GGA-PBEsol gives the (101) surface of TiNb2 in I4/mmm (12.4 Å film) a work function Φ of 3.66 eV.
rev-vdW-DF2 gives the (100) facet of Ca₂Ni₂Zn in Immm (6.1 Å slab) a work function Φ of 3.47 eV.